crystal & system & theory & remark & principal HFCC A(⁷³Ge), smallest in magnitude [MHz] & germanium-73 hyperfine tensor eigenvalue with the middle absolute value [MHz] & germanium-73 hyperfine interaction along the principal axis of strongest coupling [MHz] \\
\hline
Ge & point defect Cd$_\text{Ge}$, at the measured lattice, charge 0, spin 1, about C3v symmetry, nucleus: Ge with 4 Ge at 2.44 to 2.45 Å, 3.93 Å from the atom with the most spin, mean of 3 alike & HSE06 & probably depends on the cell's size; sensitive to the k-mesh; the isotropic part lacks core polarization & -0.27 & -0.36 & -2.56 \\